First-principles data

Task: estimate the HSE06//r²SCAN+rVV10 result for 4H-SiC(11-20), clean before adsorbing 7.5 O nm⁻² (1.07 nm² cell) (remark: a rebuilt layer, which a real surface needn't reach; r2SCAN+rVV10 missed its lab check on level shifts).
Answer: valence band maximum of the slab's upper half relative to vacuum -5.96 eV and LUMO energy of the top half of the slab with respect to the vacuum level -4.02 eV